| formula | symmetry | case | theory | remark | result |
|---|---|---|---|---|---|
| Co₈ZrSc₃ | R3m | neutral Va_Sc center (next to 12 Co, 3 Sc and 1 Zr), periodic cell with 36 atoms | r2SCAN+rVV10 | doubtful: the cells may be in different spin or electronic states, so their differences needn't come from the stated change | density of states within about 0.4 eV of the Fermi level 0.828 states/eV per atom |
| La₆As₂P₃S | P1̄ | Se_P center (site 2 of 2), on 1 of 9 sublattice sites | r2SCAN | - | density of states within about 0.4 eV of the Fermi level 0.246 states/eV per atom |
| CaMgZn2Al2 | P-3m1 | Ag substituting for Zn, 1 in 12 | r2SCAN | - | density of states within about 0.4 eV of the Fermi level 0.352 states/eV per atom |
| WC-type MoN | P6̄m2 | Zn_Mo center, x_Zn = 12.5% | PBEsol+SOC | - | density of states within about 0.4 eV of the Fermi level 0.443 states/eV per atom |
| Al₅ZnS₈ | F4̄3m | Cl_S center (next to 3 Al and 1 Zn), on 1 of 32 sublattice sites | HSE03 | doubtful | density of states within about 0.4 eV of the Fermi level 0.146 states/eV per atom |
| In₂AuPd₈ | C2/m | - | HSE06 | - | density of states within about 0.4 eV of the Fermi level 0.332 states/eV per atom |
| Al₃Ti₁₀Sb₃ | P6̄2m | - | HSE06 | - | density of states within about 0.4 eV of the Fermi level 0.496 states/eV per atom |
| hexagonal MnCoGe | P63/mmc | Fe substituting for Mn, 25% Fe | r2SCAN | - | density of states within about 0.4 eV of the Fermi level 0.511 states/eV per atom; spin polarisation near the Fermi level -21.16 %; net spin moment of the cell 16.48 μB; largest spin moment on one atom 3.654 μB |
| A15 Cr₃Ge | - | Co_Ge center, on 1 of 8 sublattice sites | HSE06 | - | density of states within about 0.4 eV of the Fermi level 0.575 states/eV per atom |
| Cu₄IrNb | F4̄3m | neutral Cu_Ir center, periodic cell with 24 atoms | optB88-vdW | - | density of states within about 0.4 eV of the Fermi level 0.437 states/eV per atom |
| NdPdSb2 | P4/nmm | - | PBEsol | - | density of states within about 0.4 eV of the Fermi level 1.902 states/eV per atom; spin polarisation near the Fermi level 67.85 %; largest spin moment on one atom 3.265 μB |
| In₄Cu₃Ni₅ | P2/m | Al_In center (next to 3 Cu and 7 Ni), on 1 of 8 sublattice sites | r2SCAN+rVV10 | - | density of states within about 0.4 eV of the Fermi level 0.492 states/eV per atom |